Computed values

compound	case	method	remark	isotropic hyperfine constant a(²⁹Si) [MHz]	anisotropic HF interaction constant b for ²⁹Si (defined by A∥ = a + 2b) [MHz]
α-quartz silica	Cr substitutional on Si, charge -1, spin 3/2, about C2 symmetry, nucleus: Si with 4 O at 1.58 to 1.63 Å, 3.16 Å from the atom with the most spin, mean of 2 alike	r2SCAN on HSE06 geometries	the isotropic part lacks core polarization	-8.57	-0.90
c-silicon	Se–vacancy pair, charge -1, spin 1/2, about Cs symmetry, nucleus: Si with 4 Si at 2.36 to 2.38 Å, 6.22 Å from the atom with the most spin, mean of 2 alike	r2SCAN on HSE06 geometries	sensitive to the k-mesh; rough, as it's sensitive to the k-mesh; the isotropic part lacks core polarization	-16.1	-1.88